r2SCAN predicts that GaAu$_{2}$Sc$_{2}$ (P4/mbm, no. 127) (remark: metallic, and in good metals electrons carry most of the heat) has a K/μ of 2.92, a longitudinal sound velocity of 4.04 km s⁻¹, a S-wave velocity V$_{S}$ of 1.96 km s⁻¹, an average sound speed v$_{avg}$ of 2.20 km s⁻¹, a Debye temperature of 244 K and a minimum phonon thermal conductivity of 0.61 W m⁻¹ K⁻¹.
r2SCAN predicts that Ta6MoFe (I4/mmm) (remark: metallic, and in good metals electrons carry most of the heat) has a K/μ of 2.52, a longitudinal sound velocity of 4.55 km s⁻¹, a S-wave velocity V$_{S}$ of 2.32 km s⁻¹, an average sound speed v$_{avg}$ of 2.60 km s⁻¹, a Debye temperature of 302 K and a minimum phonon thermal conductivity of 0.78 W m⁻¹ K⁻¹.
r2SCAN gives Ta2Nb3W (Cmmm) (remark: metallic, and in good metals electrons carry most of the heat) a K/μ of 4.27, a longitudinal sound velocity of 4.54 km s⁻¹, a S-wave velocity V$_{S}$ of 1.92 km s⁻¹, an average sound speed v$_{avg}$ of 2.17 km s⁻¹, a Debye temperature of 248 K and a minimum phonon thermal conductivity of 0.69 W m⁻¹ K⁻¹.
r2SCAN+rVV10 predicts that Sn$_{2}$CdBeAs$_{4}$ (I-42m, no. 121) has a K/μ of 1.83, a longitudinal sound velocity of 4.49 km s⁻¹, a S-wave velocity V$_{S}$ of 2.52 km s⁻¹, an average sound speed v$_{avg}$ of 2.81 km s⁻¹, a Debye temperature of 287 K and a minimum phonon thermal conductivity of 0.63 W m⁻¹ K⁻¹.
r2SCAN predicts that Ni$_{9}$Sb$_{2}$As (P4/mmm, no. 123) (remark: metallic, and in good metals electrons carry most of the heat) has a K/μ of 2.90, a longitudinal sound velocity of 5.31 km s⁻¹, a S-wave velocity V$_{S}$ of 2.58 km s⁻¹, an average sound speed v$_{avg}$ of 2.90 km s⁻¹, a Debye temperature of 375 K and a minimum phonon thermal conductivity of 1.1 W m⁻¹ K⁻¹.
r2SCAN gives Cu$_{3}$MgSr$_{2}$As$_{4}$ (P-4m2, no. 115) (remark: metallic, and in good metals electrons carry most of the heat) a K/μ of 1.87, a longitudinal sound velocity of 4.64 km s⁻¹, a S-wave velocity V$_{S}$ of 2.60 km s⁻¹, an average sound speed v$_{avg}$ of 2.89 km s⁻¹, a Debye temperature of 319 K and a minimum phonon thermal conductivity of 0.75 W m⁻¹ K⁻¹.
r2SCAN+U gives MoSnGaO$_{6}$ (P4$_{2}$nm, no. 102) a K/μ of 2.05, a longitudinal sound velocity of 7.68 km s⁻¹, a S-wave velocity V$_{S}$ of 4.18 km s⁻¹, an average sound speed v$_{avg}$ of 4.66 km s⁻¹, a Debye temperature of 623 K and a minimum phonon thermal conductivity of 1.8 W m⁻¹ K⁻¹.
r2SCAN predicts that CuNa$_{2}$P$_{2}$O$_{7}$ (C2/c, no. 15) has a K/μ of 1.78, a longitudinal sound velocity of 5.24 km s⁻¹, a S-wave velocity V$_{S}$ of 2.97 km s⁻¹, an average sound speed v$_{avg}$ of 3.30 km s⁻¹, a Debye temperature of 422 K and a minimum phonon thermal conductivity of 1.1 W m⁻¹ K⁻¹.
r2SCAN predicts that Ga$_{2}$Cs$_{3}$F$_{9}$ (P6$_{3}$/mmc, no. 194) has a K/μ of 2.08, a longitudinal sound velocity of 2.98 km s⁻¹, a S-wave velocity V$_{S}$ of 1.61 km s⁻¹, an average sound speed v$_{avg}$ of 1.80 km s⁻¹, a Debye temperature of 204 K and a minimum phonon thermal conductivity of 0.50 W m⁻¹ K⁻¹.
r2SCAN predicts that TiScGe$_{4}$ (Amm2, no. 38) (remark: metallic, and in good metals electrons carry most of the heat) has a K/μ of 1.40, a longitudinal sound velocity of 5.59 km s⁻¹, a S-wave velocity V$_{S}$ of 3.38 km s⁻¹, an average sound speed v$_{avg}$ of 3.74 km s⁻¹, a Debye temperature of 431 K and a minimum phonon thermal conductivity of 1.0 W m⁻¹ K⁻¹.
r2SCAN+U predicts that Ba2NiRuO6 (R-3m) (remark: metallic, and in good metals electrons carry most of the heat) has a K/μ of 2.63, a longitudinal sound velocity of 5.26 km s⁻¹, a S-wave velocity V$_{S}$ of 2.64 km s⁻¹, an average sound speed v$_{avg}$ of 2.96 km s⁻¹, a Debye temperature of 371 K and a minimum phonon thermal conductivity of 1.0 W m⁻¹ K⁻¹.
r2SCAN+rVV10 predicts that Cu(IO$_{3}$)$_{2}$·2H$_{2}$O (P2$_{1}$/c, no. 14) has a K/μ of 1.53, a longitudinal sound velocity of 3.86 km s⁻¹, a S-wave velocity V$_{S}$ of 2.28 km s⁻¹, an average sound speed v$_{avg}$ of 2.53 km s⁻¹, a Debye temperature of 336 K and a minimum phonon thermal conductivity of 0.93 W m⁻¹ K⁻¹.
r2SCAN+rVV10 gives GaTeBr (Cmc2$_{1}$, no. 36) a K/μ of 1.51, a longitudinal sound velocity of 2.79 km s⁻¹, a S-wave velocity V$_{S}$ of 1.66 km s⁻¹, an average sound speed v$_{avg}$ of 1.83 km s⁻¹, a Debye temperature of 174 K and a minimum phonon thermal conductivity of 0.35 W m⁻¹ K⁻¹.
r2SCAN predicts that VSrHO$_{2}$ (P4/mmm, no. 123) has a K/μ of 1.41, a longitudinal sound velocity of 7.33 km s⁻¹, a S-wave velocity V$_{S}$ of 4.42 km s⁻¹, an average sound speed v$_{avg}$ of 4.89 km s⁻¹, a Debye temperature of 649 K and a minimum phonon thermal conductivity of 1.8 W m⁻¹ K⁻¹.
r2SCAN+rVV10 gives CaPS4 (P-1) a K/μ of 2.06, a longitudinal sound velocity of 3.55 km s⁻¹, a S-wave velocity V$_{S}$ of 1.93 km s⁻¹, an average sound speed v$_{avg}$ of 2.15 km s⁻¹, a Debye temperature of 219 K and a minimum phonon thermal conductivity of 0.48 W m⁻¹ K⁻¹.
r2SCAN gives CuPrGe$_{2}$ (Cmcm, no. 63) (remark: metallic, and in good metals electrons carry most of the heat) a K/μ of 1.94, a longitudinal sound velocity of 4.58 km s⁻¹, a S-wave velocity V$_{S}$ of 2.53 km s⁻¹, an average sound speed v$_{avg}$ of 2.82 km s⁻¹, a Debye temperature of 312 K and a minimum phonon thermal conductivity of 0.74 W m⁻¹ K⁻¹.
r2SCAN gives Sc2PdSi (P21/m) (remark: metallic, and in good metals electrons carry most of the heat) a K/μ of 1.95, a longitudinal sound velocity of 5.91 km s⁻¹, a S-wave velocity V$_{S}$ of 3.27 km s⁻¹, an average sound speed v$_{avg}$ of 3.64 km s⁻¹, a Debye temperature of 407 K and a minimum phonon thermal conductivity of 0.98 W m⁻¹ K⁻¹.
r2SCAN gives Zn$_{3}$Sc$_{2}$La$_{3}$ (Immm, no. 71) (remark: metallic, and in good metals electrons carry most of the heat) a K/μ of 1.86, a longitudinal sound velocity of 3.85 km s⁻¹, a S-wave velocity V$_{S}$ of 2.15 km s⁻¹, an average sound speed v$_{avg}$ of 2.40 km s⁻¹, a Debye temperature of 241 K and a minimum phonon thermal conductivity of 0.52 W m⁻¹ K⁻¹.
r2SCAN+rVV10 predicts that IrLa$_{8}$As$_{3}$Te$_{4}$ (R-3m, no. 166) (remark: metallic, and in good metals electrons carry most of the heat) has a K/μ of 1.84, a longitudinal sound velocity of 3.94 km s⁻¹, a S-wave velocity V$_{S}$ of 2.21 km s⁻¹, an average sound speed v$_{avg}$ of 2.46 km s⁻¹, a Debye temperature of 232 K and a minimum phonon thermal conductivity of 0.47 W m⁻¹ K⁻¹.
Measurements on SnZnAs2 (I-42d) find a transverse speed of sound of 2.49 km/s. Measurements on SnZnAs2 (chalcopyrite, I-42d) find a Debye temperature of 271 K. r2SCAN+rVV10 predicts that SnZnAs$_{2}$ (P-4m2, no. 115) has a K/μ of 1.83, a longitudinal sound velocity of 4.52 km s⁻¹, a S-wave velocity V$_{S}$ of 2.54 km s⁻¹, an average sound speed v$_{avg}$ of 2.82 km s⁻¹, a Debye temperature of 288 K and a minimum phonon thermal conductivity of 0.63 W m⁻¹ K⁻¹.
r2SCAN predicts that AgZr$_{2}$Sc$_{3}$ (P4/mmm, no. 123) (remark: metallic, and in good metals electrons carry most of the heat) has a K/μ of 2.21, a longitudinal sound velocity of 4.78 km s⁻¹, a S-wave velocity V$_{S}$ of 2.54 km s⁻¹, an average sound speed v$_{avg}$ of 2.84 km s⁻¹, a Debye temperature of 299 K and a minimum phonon thermal conductivity of 0.69 W m⁻¹ K⁻¹.
r2SCAN predicts that K$_{3}$VO$_{8}$C (Cm, no. 8) has a K/μ of 2.18, a longitudinal sound velocity of 4.39 km s⁻¹, a S-wave velocity V$_{S}$ of 2.34 km s⁻¹, an average sound speed v$_{avg}$ of 2.62 km s⁻¹, a Debye temperature of 318 K and a minimum phonon thermal conductivity of 0.84 W m⁻¹ K⁻¹.
r2SCAN predicts that AlPt$_{5}$Sb (P4/mmm, no. 123) (remark: metallic, and in good metals electrons carry most of the heat) has a K/μ of 2.72, a longitudinal sound velocity of 4.36 km s⁻¹, a S-wave velocity V$_{S}$ of 2.17 km s⁻¹, an average sound speed v$_{avg}$ of 2.43 km s⁻¹, a Debye temperature of 283 K and a minimum phonon thermal conductivity of 0.74 W m⁻¹ K⁻¹.
r2SCAN+rVV10 predicts that C$_{16}$H$_{16}$CdO$_{10}$S (C2, no. 5) has a K/μ of 2.28, a longitudinal sound velocity of 3.82 km s⁻¹, a S-wave velocity V$_{S}$ of 2.01 km s⁻¹, an average sound speed v$_{avg}$ of 2.25 km s⁻¹, a Debye temperature of 316 K and a minimum phonon thermal conductivity of 0.97 W m⁻¹ K⁻¹.